Computed values

When LaAl$_5$Sr$_4$ in P4/mmm (on the lattice of Sr4Mg5La) is calculated with DFT (r2SCAN) (remark: doubtful), the N(E) within ~0.2 eV of E$_F$ is 0.615 states/eV per atom.

When NbCs$_3$O$_4$ in Imm2 (+1.5% biaxial strain in the (001) plane) is calculated with HSE06+BSE, the electron–hole binding energy of the lowest direct excitonic state is 0.816 eV and the 589 nm refractive index with excitonic contributions included is 1.806.

We ran DFT (PBEsol) on GaIn$_5$Co$_8$Cr$_2$ in I4/mmm and found that its N(E) within ~0.4 eV of E$_F$ is 0.903 states/eV per atom, its near-E$_F$ spin polarization is 21.61 % and its highest spin moment of any atom is 1.416 Bohr magnetons.

When Li$_2$PbO$_3$ (lithium metaplumbate) in Cmc2$_1$ is calculated with MACE-MPA-0 (machine-learned potential), the softest optical mode frequency at q = 0 (negative if unstable) is 75.67 cm^-1.